## YPt2Cu [I4/mmm], (100) surface, 10.2 Å film
HSE06 results
work function: 3.64 eV

## TaWGe [P31m, No. 157], Mo_Ta, 1 out of 9
HSE06 results
substitution energy: 1.08 eV

## SrCO3 [Imm2, No. 44], Si_C, 1 out of 8
GW (G0W0@r2SCAN) results
calculated widest gap near the Fermi level: 6.116 eV
calculated gap between filled and empty levels: 6.116 eV

## Ta3W4Cr [P4/mmm, No. 123]
PBEsol+DMFT results
largest lasting moment of a d shell in the paramagnet: 0.062 μB
largest instantaneous moment of a d shell: 1.858 μB
mass enhancement of the quasiparticles: 1.027

## PdSeI2 [P-1, No. 2], (010) facet, 6.3 Å thick film
MGGAC results
work function: 5.81 eV

## beta-TeO3, (10-10) facet, 7.2 Å thick film
HISS results
remark: doubtful: it includes the strain energy of another functional's geometry
surface energy: 1.57 J/m²

## Nb2NiAl3 [P63/mmc, No. 194], (10-10) facet, 8.9 Å thick film
HSE06 results
density of states within about 0.2 eV of the Fermi level: 0.422 states/eV per atom

## La3NbO7 [C2221, No. 20], Sn_Nb, 1 out of 4
r2SCAN+D3(BJ) results
net spin moment of the cell: 0.977 μB
largest spin moment on one atom: 0.132 μB

## MnFe3Co [Cmmm, No. 65], (010) facet, 9.9 Å thick film
HSE06 results
calculated band gap: 0.00 eV

## Ag2In2STe3 [C2, No. 5]
HSE06 results
shear modulus (Hill average): 15.24 GPa
Young's modulus (Hill average): 40.83 GPa
Poisson's ratio (Hill average): 0.339
longitudinal speed of sound in a polycrystal: 3.329 km/s
transverse speed of sound in a polycrystal: 1.642 km/s
elastic Debye temperature: 173.6 K

## NbVB [I4/mmm, No. 139]
rVV10+SOC results
energy of formation: -0.51 eV per atom

## Sc3Ru3Ge2Si [P-62m, No. 189], neutral v_Sc, pure-element reservoirs, 27-atom supercell
LDA results
remark: doubtful: it includes the strain energy of another functional's geometry
defect formation energy: 4.39 eV

## vysotskite (PdS), Zr_Pd (site 3 of 3), 1 out of 16
vdW-DF-cx results
remark: doubtful: it includes the strain energy of another functional's geometry
substitution energy: -2.52 eV

## Pt4Ni3Pd3Cu2 [I4/mmm, No. 139]
EAM (force field) results
volume: 13.4 Å³ per atom

## Mg2Sc6O [Fm-3m]
MACE-MPA-0 (machine-learned potential) results
longitudinal speed of sound in a polycrystal: 6.215 km/s
transverse speed of sound in a polycrystal: 3.279 km/s
elastic Debye temperature: 394.9 K

## In4AlAs3Sb2 [R3m, No. 160], Te_Sb (next to 4 In), 1 out of 8
r2SCAN+D3(BJ) results
substitution energy: 0.03 eV